Within r2SCAN, a Ta_Mo center in MgScMoO4 (space group Imma, No. 74) (Ta doping level: 12.5%) is found to have a lattice constant a of 5.678 Å, a lattice constant b of 6.373 Å, a lattice constant c of 8.862 Å and a change in volume per atom of 0.589 %.